First-principles data

Within PET-MAD-S 1.6 (machine-learned potential), Ca4Ag2CN (Amm2, #38) is found to have a transverse speed of sound in a polycrystal of 2.457 km/s and an elastic Debye temperature of 294.9 K.
Within hybrid DFT (HSE06), Al substituting for In (site 1 of 2) in Ag2In (P-62m) (1 in 9) (remark: doubtful: the k-mesh, or the interpolation on it, may be too coarse) is found to have a density of states within about 0.4 eV of the Fermi level of 0.264 states/eV per atom.